Calculated properties

Q: What does r2SCAN-L give for BeCd3Te4 (Cm)?
A: The volume is 32 Å³/atom.

Q: What does r2SCAN+SOC give for Sn5GeSi3C (Cm) (at a pressure of 0.5 GPa)?
A: The density of states within about 0.2 eV of the Fermi level is 0.046 states/eV per atom.

Q: What does DFT-PBEsol give for RuPbTeO6 (P312) ((0001) plane strained biaxially by -1%)?
A: The lowest optical phonon at the zone centre (negative if imaginary) is 80.76 cm⁻¹.

Q: What does PBEsol+D3(BJ) give for CdZn4Se4Te (Imm2)?
A: The hole mass (harmonic mean over directions) is 0.541 m_e.

Task: estimate the DFT (r2SCAN) result for MnCaSi2O6 (R-3).
Answer: highest zone-centre vibration of the computed cell 1084 cm⁻¹ and largest spin moment on one atom 4.446 μB

Q: What does hybrid DFT (HSE06) give for PtRh2LaB (P4/mmm)?
A: The density of states within about 0.2 eV of the Fermi level is 0.088 states/eV per atom.

Task: estimate the DFT-PBEsol result for PbCaSe2 (R-3m).
Answer: elastic constant C13 40.13 GPa, elastic constant C33 83.84 GPa, elastic constant C44 43.86 GPa, Poisson's ratio (Hill average) 0.260, longitudinal speed of sound in a polycrystal 3.866 km/s and transverse speed of sound in a polycrystal 2.202 km/s

Task: estimate the DFT (r2SCAN) result for AlCa (Cmcm) (same cell size and shape as SrAl).
Answer: density of states within about 0.2 eV of the Fermi level 0.606 states/eV per atom and mean Fermi velocity 4.831 10⁵ m/s

Task: estimate the revPBE0 result for Al3In2As5 (I-4m2).
Answer: calculated band gap 2.4 eV

Task: estimate the SOGGA11 result for InScTe3 (Cmc21).
Answer: hole mass (harmonic mean over directions) 0.379 m_e

Task: estimate the optPBE-vdW result for ZrSe5 (Cmcm) (-2.4% uniaxial strain along [001]).
Answer: calculated band gap 0.0 eV

As measured, unstrained GeO2 (rutile, P42/mnm) has a band gap of 4.68 eV.
Task: estimate the hybrid DFT (HSE06) result for rutile GeO2 (P42/mnm) (+1.5% shear strain between [001] and [100]).
Answer: calculated band gap 3.8 eV